First-principles data

orthorhombic Al8RhCoRu6 in No. 65 was studied in BEEF-vdW, where its energy of mixing from Ru3CoAl4 and Ru3RhAl4 in the I4/mmm structure equals 0.833 meV/atom.